[r2SCAN+rVV10] α-quartz SiO₂(0001) with 9.7 × 10¹⁴ F atoms/cm², etch step (*O)2SiF2 + CHF3(g) → (*O)SiF3 + *OCHF2 (CHF3 breaking the Si-O back bond), 1.44 nm² supercell: Si-F distance at the transition state (a bond that the reaction forms) = 1.66 Å, O-C distance at the transition state (a bond that the reaction forms) = 2.27 Å, scissile F–C bond length in the transition structure = 2.48 Å, scissile Si–O bond length in the transition structure = 1.74 Å
[r2SCAN+rVV10] a-Si₃N₄ with 4.3 NH₂/nm² and 4.3 NH/nm², etch step (*N)SiF3 + HF(g) → *NH + SiF4(g) (HF breaking the last Si-N back bond; once the site has reacted with 2 HF; the site also has a dative bond to *NH2), reactant geometry at Si: r(Si–F) = 1.61, 1.61, 1.63 Å and r(Si–N) = 1.73, 2.15 Å, scissile bond 1.73 Å, A_cell = 1.16 nm² (remark: one patch of a glass that a learned potential made; one site of one small amorphous model; the saddle covers only part of the step; the surface is metastable, as it has a lower form): Si-F distance at the transition state (a bond that the reaction forms) = 2.13 Å, N-H distance at the transition state (a bond that the reaction forms) = 1.43 Å, scissile F–H bond length in the transition structure = 1.08 Å, Si-N distance at the transition state (a bond that the reaction breaks, shorter of two) = 1.90 Å, Si-N distance at the transition state (a bond that the reaction breaks, longer of two) = 2.01 Å, lower bound on the magnitude of the TS imaginary frequency = 526 cm^-1
[r2SCAN+rVV10] Si0.5Ge0.5(100)-(2×1), with one F on each dimer atom, etch step (*Ge)2SiF2 + HF(g) → (*Ge)SiF3 + *GeH (HF breaking the Si-Ge back bond; once the site has reacted with 1 F2), at a site where one Si atom starts bonded to F at 1.58, F at 1.59, Ge at 2.37, Ge at 2.37 Å, 1.22 nm² cell (remark: one random arrangement of the alloy): Si-F separation at the saddle point (bond formed in the reaction) = 1.78 Å, Ge-H separation at the saddle point (bond formed in the reaction) = 1.87 Å, F-H separation at the saddle point (bond broken in the reaction) = 1.12 Å, Si-Ge separation at the saddle point (bond broken in the reaction) = 2.84 Å, minimum possible magnitude of the TS imaginary frequency = 705 cm^-1
[r2SCAN+rVV10] Si(100)-(2×1), with one H on each dimer atom, etch step (*Ge)2(*SiH)SiF + HF(g) + H2O(g) → (*Ge)(*SiH)SiF2 + *GeH + H2O(g) (HF breaking the Si-Ge back bond, with H2O as the proton's relay; Ge in place of two of the site's Si neighbours), 1.18 nm² cell (remark: the saddle covers only a later part of the step): Si-F separation at the saddle point (bond formed in the reaction) = 1.65 Å, O-H separation at the saddle point (bond formed in the reaction) = 0.98 Å, Ge-H separation at the saddle point (bond formed in the reaction) = 1.92 Å, F-H separation at the saddle point (bond broken in the reaction) = 1.69 Å, O-H separation at the saddle point (bond broken in the reaction) = 1.14 Å, Si-Ge separation at the saddle point (bond broken in the reaction) = 3.14 Å
[r2SCAN+rVV10] (0001) face of 4H-SiC with one hydrogen atom bonded to every surface silicon atom, etch step (*C)3SiH + HF(g) + HF(g) → (*C)3SiF + HF(g) + H2(g) (HF replacing H, with a second HF as the proton's relay), 0.98 nm² supercell (remark: on the hexagonally stacked one of this polytype's two terraces): Si-F distance at the transition state (a bond that the reaction forms) = 2.01 Å, F-H distance at the transition state (a bond that the reaction forms) = 1.21 Å, H-H distance at the transition state (a bond that the reaction forms) = 1.02 Å, F-H distance at the transition state (a bond that the reaction breaks, shorter of two) = 1.08 Å, F-H distance at the transition state (a bond that the reaction breaks, longer of two) = 1.12 Å, scissile Si–H bond length in the transition structure = 1.67 Å